Computed values

Formula, Functional, Remark, Result
a-Ti0.74Nb0.2Ta0.06O2.13, r2SCAN, a learned potential made the glass, εs 33.6
"a-Si–P–Te–S (20 at.% Si, 10 at.% P, 50 at.% Te and 20 at.% S)", r2SCAN with HSE06's shift, "a learned potential made the glass; this method failed a lab check: Tauc gap, between like materials", calculated Tauc bandgap Eg 0.984 eV
Co0.82Zr0.07Fe0.05B0.06 metallic glass, r2SCAN, a learned potential made the glass, ρ 8.441 g cm⁻³; average number of nearest neighbors per atom 12.3; average bond length 2.530 Å; ΔEf 0.0441 eV atom⁻¹
a-Zr0.78Nb0.17Al0.05O2.06, r2SCAN+rVV10, a learned potential made the glass, ρ 5.246 g cm⁻³; elastic modulus 134 GPa; avg. CN of cations 6.30; average bond length 2.096 Å; ΔEf -3.48 eV atom⁻¹
a-Si0.52Al0.29Y0.19O1.76, r2SCAN, a learned potential made the glass, εs 7.78
a-Ge0.27Te0.2Se0.41S0.12, r2SCAN+rVV10, a learned potential made the glass, ρ 4.274 g cm⁻³; elastic modulus 15.5 GPa; average number of nearest neighbors per atom 2.55; average bond length 2.420 Å; ΔEf -0.145 eV atom⁻¹
a-Zr0.7Ti0.3O2, r2SCAN with HSE06's shift, a learned potential made the glass, calculated Tauc bandgap Eg 4.36 eV; index of refraction (n) for 633 nm light 2.269
"a-AlSiYBOxNy (Al:Si:Y:B = 45:25:25:5, O:N = 85:15)", r2SCAN with HSE06's shift, a learned potential made the glass, calculated Tauc bandgap Eg 5.42 eV; index of refraction (n) for 633 nm light 1.786
amorphous Ge18Si6Se45.6Te30.4, a learned potential, -, ρ 4.376 g cm⁻³; number density (ρN) 29.42 atoms/nm³; average number of nearest neighbors per atom 2.512
a-Ge0.27Te0.51Se0.22, r2SCAN+rVV10, a learned potential made the glass, ρ 5.067 g cm⁻³; elastic modulus 19.5 GPa; average number of nearest neighbors per atom 2.60; average bond length 2.587 Å; ΔEf -0.0166 eV atom⁻¹
a-Ge0.46Si0.15Te0.05Se0.34, r2SCAN with HSE06's shift, "a learned potential made the glass; this method failed a lab check: Tauc gap, between like materials", calculated Tauc bandgap Eg 0.747 eV
Co0.7Fe0.15Zr0.15 metallic glass, r2SCAN, a learned potential made the glass, ρ 8.271 g cm⁻³; average number of nearest neighbors per atom 12.4; average bond length 2.622 Å; ΔEf -0.0171 eV atom⁻¹
a-Zn0.77Ge0.13Si0.1O1.23, r2SCAN+rVV10, a learned potential made the glass, ρ 5.118 g cm⁻³; elastic modulus 88.6 GPa; avg. CN of cations 4.25; average bond length 1.928 Å; ΔEf -1.81 eV atom⁻¹
a-Ti0.51Pb0.4Nb0.09O1.645, r2SCAN with HSE06's shift, a learned potential made the glass, calculated Tauc bandgap Eg 3.63 eV; index of refraction (n) for 633 nm light 2.342
"a-SiBAlOxNy (Si:B:Al = 40:36:24, O:N = 70:30)", r2SCAN+rVV10, a learned potential made the glass, ρ 2.532 g cm⁻³; elastic modulus 102 GPa; avg. CN of cations 3.67; average bond length 1.636 Å; ΔEf -2.23 eV atom⁻¹
a-Hf0.58Si0.42O2, r2SCAN, a learned potential made the glass, εs 10.9